DFT-r2SCAN gives PdRhBa2 (space group R3m) an electronic DOS in a window of about ±0.2 eV centered on the Fermi energy of 0.537 states/eV per atom and an average Fermi velocity of 3.110 10⁵ m/s.
DFT (LDA) predicts that AlRh2Nb (space group Fm-3m) has an electronic DOS in a window of about ±0.2 eV centered on the Fermi energy of 1.239 states/eV per atom and an average Fermi velocity of 2.187 10⁵ m/s.
optB86b-vdW predicts that GaIn2As2Sb (space group P3m1) (+0.8% [0001] uniaxial strain) has an electronic DOS in a window of about ±0.2 eV centered on the Fermi energy of 0.075 states/eV per atom.
DFT-HSE06 predicts that Co2AgSi2 (space group P4/mbm) (on the lattice of Co2CuSi2) has an electronic DOS in a window of about ±0.2 eV centered on the Fermi energy of 0.196 states/eV per atom.
DFT (LDA) predicts that Ba3LaO4 (space group C2/m) (-4.5% biaxial strain in the (001) plane) has an electronic DOS in a window of about ±0.2 eV centered on the Fermi energy of 0.226 states/eV per atom.
r2SCAN+SOC gives Co2YP2 (space group I4/mmm) an electronic DOS in a window of about ±0.2 eV centered on the Fermi energy of 0.312 states/eV per atom, a maximum local spin moment of 0.834 μ_B and a highest atom-resolved orbital moment mL in absolute value of 0.030 μ_B.
AM05 predicts that AlCu2Ru (space group F-43m) has an electronic DOS in a window of about ±0.2 eV centered on the Fermi energy of 0.387 states/eV per atom and an average Fermi velocity of 4.895 10⁵ m/s.
DFT-PBEsol predicts that CaRhGe3 (space group I4mm) has an electronic DOS in a window of about ±0.2 eV centered on the Fermi energy of 0.347 states/eV per atom, a Hill shear modulus of 32.16 GPa, a polycrystalline Young's modulus (Hill) of 86.57 GPa, an elastic modulus C11 of 134.1 GPa, an elastic modulus C12 of 62.63 GPa and an elastic modulus C13 of 76.36 GPa.